Computed values

Q: What does DD-PBE0 on HSE06 geometries give for a substitutional S impurity at the O site next to a substitutional N impurity at the O site in alpha-quartz SiO₂ (P3₂21, no. 154) (charge state 0, total spin 1/2, approximate point group C1)?
A: The integrated spin density summed over all N sites is 0.81 electrons, the integrated spin density summed over all O sites is 0.06 electrons, the integrated spin density summed over all S sites is 0.12 electrons and the integrated spin density summed over all Si sites is 0.01 electrons.

Task: estimate the PBEsol ΔSCF on r²SCAN+rVV10 geometries result for a surface Ti atom (bonded to 5 N, and to N of the adsorbate; level with the adsorbate-free surface's top heavy atom; one of 3 alike) beside the adsorbed product of the step W(NtBu)2(NMe2)2 → W(NtBu)2(NMe2)* + NMe2* on pristine TiN (100) facet (0.86 nm⁻² coverage) (remark: its lab check passed, but had no case like this; its calibration, in a metal, may not carry over; the product may have lower forms).
Answer: Ti 2p3/2 binding energy (referenced to the Fermi level, calibrated to one measured line) 454.93 eV

Task: estimate the PBEsol on r²SCAN geometries result for vacancy-mediated migration of Ga in HfN (Fm-3m, no. 225) (substituting for N, as a complex with a vacant N site) (remark: not checked against measurements).
Answer: solute–vacancy binding energy (positive = attractive) 0.24 eV

Task: estimate the DD-PBE0 on HSE06 geometries result for a substitutional Sr impurity at the Zr site next to a substitutional Si impurity at the Zr site in monoclinic ZrO₂ (charge -1, spin 1/2, about C1 symmetry, nucleus: Zr with 7 O at 2.07 to 2.28 Å, 2.17 Å from the atom with the most spin) (remark: this charge is never the stable one; the isotropic part is numerically unsure by about 3 MHz; the isotropic part lacks core polarization).
Answer: isotropic hyperfine parameter a for zirconium-91 6.06 MHz

Q: What does r²SCAN+rVV10 give for the etch step (*Si)2Si(OH)2 + H2O(g) + H2O(g) → (*Si)Si(OH)3 + *SiH + H2O(g) (H2O breaking the Si-Si back bond, with a second H2O as the proton's relay; once the site has reacted with 1 H2O) on (2×1)-reconstructed Si₀.₅Ge₀.₅(100) surface with each dimer atom terminated by one hydrogen atom (Si site with initial bond lengths Si–O 1.64 and 1.65 Å, Si–Si 2.36 and 2.36 Å, cleavage of the 2.36 Å bond, 1.22 nm² surface cell) (remark: this method missed its lab check on barriers; one random arrangement of the alloy)?
A: The Ea (from the adsorbed state) is 1.46 eV, the ΔE‡ measured from the separated reactants is 0.35 eV and the reverse barrier from the adsorbed products is 1.57 eV.

Task: estimate the HSE06 hybrid DFT result for a substitutional Ta impurity at the Hf site next to a substitutional Sr impurity at the Hf site in o-HfO₂ (Pca2₁, no. 29) (charge 0, spin 1/2, about C1 symmetry, nucleus: O with 1 O at 2.08 Å and 4 Hf at 2.19 to 2.31 Å, 2.08 Å from the atom with the most spin) (remark: this charge is never the stable one; the electron may be partly the host's own).
Answer: Fermi contact hyperfine coupling a_iso of ¹⁷O -74.7 MHz, anisotropic ¹⁷O hyperfine coupling constant b (A∥ = a + 2b) -58.5 MHz, ¹⁷O quadrupolar coupling constant CQ -5.41 MHz, asymmetry parameter of the electric-field-gradient (EFG) tensor 0.31, Voronoi spin population of the atom 0.353 electrons and s-projected spin magnetization within the atom's PAW sphere 0.011 electrons

Task: estimate the r²SCAN+rVV10 result for a surface Ga atom (bonded to 5 O and F; 2.9 Å below the adsorbate-free surface's top heavy atom) beside reacted SiMe3Cl (split into C3H9Si (on F) and Cl (on Ga)) on fluorinated β-Ga₂O₃(010) surface carrying 2.9 terminal plus 8.7 bridging F per nm² (0.73 nm⁻² coverage) (remark: the surface is metastable, as it has a lower form; other products may be lower).
Answer: Ga-O bond length (min) 1.91 Å, largest bond length d(Ga–O) 2.08 Å and gallium–fluorine bond length 2.01 Å

Q: What does r²SCAN+rVV10 give for an SnS-type monolayer of PbSnS2 (Sn and S above, Pb and S below) (in a form with no polar shift, on its own relaxed lattice) (remark: not checked against measurements)?
A: The energy relative to the polar phase is 22.70 meV per 4-atom cell.